Formula & Symmetry & Theory & Remark & Result \\
\hline
Cr$_{3}$Rb$_{3}$S$_{4}$Se$_{2}$ & P1 & MS-B86bl & doubtful & hole mass (harmonic mean over directions) 4.012 m_e \\
Lu$_{4}$O$_{4}$S$_{3}$ & Amm2 & optB88-vdW & - & hole mass (harmonic mean over directions) 0.794 m_e \\
BaIn$_{2}$O$_{4}$ & P2$_{1}$/m & AK13 & doubtful & hole mass (harmonic mean over directions) 1.758 m_e \\
InGaBAs3 & Cm & r2SCAN+rVV10 & - & hole mass (harmonic mean over directions) 0.105 m_e \\
ordered In$_{0.5}$Ga$_{0.5}$I$_{3}$ & C2 & r2SCAN+D3(BJ) & - & hole mass (harmonic mean over directions) 1.085 m_e \\
ordered ScOBr$_{0.5}$I$_{0.5}$ & P4mm & rev-vdW-DF2 & - & hole mass (harmonic mean over directions) 0.579 m_e; shear modulus (Hill average) 23.12 GPa; Young's modulus (Hill average) 58.48 GPa; elastic constant C11 161.1 GPa; elastic constant C12 38.27 GPa; elastic constant C13 11.26 GPa \\
YAuSTe & R-3m & BEEF-vdW & - & hole mass (harmonic mean over directions) 0.692 m_e \\
Br$_{6}$KSn$_{2}$Tl & R3 & vdW-DF-cx & doubtful: it relaxed to a cell whose proportions differ from the given one's by over 8% & hole mass (harmonic mean over directions) 0.390 m_e; shear modulus (Hill average) 2.71 GPa; Young's modulus (Hill average) 7.74 GPa; highest zone-centre vibration of the computed cell 154.6 cm⁻¹; energy of mixing from TlSnBr3 and KSnBr3 in the R3c structure 0.368 meV/atom; Poisson's ratio (Hill average) 0.426 \\